DFT results

When VHfO4(001) [P21/c, monoclinic] (4.9 Å film) is calculated with SevenNet-0 (machine-learned potential), the surface energy per unit area is 0.9 J m⁻².
We ran r²SCAN on Fe2Ni5 [C2/m] and found that its N(E) within ~0.2 eV of EF is 0.885 states/eV per atom, its DOS spin polarization near EF is -68.62 % and its largest atomic spin magnetic moment is 2.939 μ_B.
When Ru2YbGe2(100) [I4/mmm, tetragonal] (10.5 Å film) is calculated with r2SCAN+SOC (remark: doubtful), the vacuum work function is 4.4 eV.
We ran HSE06 on a thin film exposing the (100) face of Ni2PdCoFe2 (about 11 Å thick (on the ordered crystal's own axes), with Au for the outermost Ni) and found that its computed band-gap energy is 0.0 eV.
When a thin film exposing the (010) face of Bi7La3 (about 13 Å thick, with As for the outermost Bi) is calculated with BEEF-vdW, the vacuum work function is 3.5 eV.
When Ta on the Ca site (Ta_Ca) in Pd2CaSb [Pnma, orthorhombic] (1 in 8) is calculated with HSE06, the N(E) within ~0.4 eV of EF is 0.230 states/eV per atom.
We ran PBEsol on CuTi2 [Fmmm, orthorhombic] and found that its N(E) within ~0.4 eV of EF is 0.791 states/eV per atom.
We ran r2SCAN-L on In2SiS2Se [P-1] and found that its computed Eg (direct) is 1.694 eV.
When Al2GaPSb2 [Cm, monoclinic] is calculated with PBEsol, the CBM effective mass is 0.23 m0.
When Ga2SSeTe(010) [Cc, monoclinic] (13.7 Å film) is calculated with r²SCAN, the EA is 4.4 eV.
We ran HSE06 on Ta on the Sn site (Ta_Sn) in TiSn2O4 [P42/mbc, tetragonal] (1 in 8) (remark: doubtful: it includes the strain energy of another functional's geometry) and found that its energy of substitution is 1.0 eV.
When TeP2O6ClF [P3] is calculated with HSE06+D3, the computed band-gap energy is 5.1 eV.
When a neutral vacant Te site (Vac_Te) (next to 3 Hg and 1 Zn) in Zn3HgSTe3 [P3m1, trigonal] (32-atom cell, from the pure elements) is calculated with HSE06 (remark: doubtful: it includes the strain energy of another functional's geometry), the ΔEf is 1.2 eV.
When Mo2C(11-20) [R-3m, rhombohedral] (7.4 Å film) is calculated with LDA, the N(E) within ~0.2 eV of EF is 0.850 states/eV per atom.
When Zn5MgSSe5 [Cm, monoclinic] is calculated with PBEsol, the computed largest gap near EF is 1.455 eV and the computed gap between the highest occupied and lowest unoccupied levels is 1.455 eV.
We ran r²SCAN on an atomically thin sheet of SnHf2S6 and found that its EA is 5.8 eV.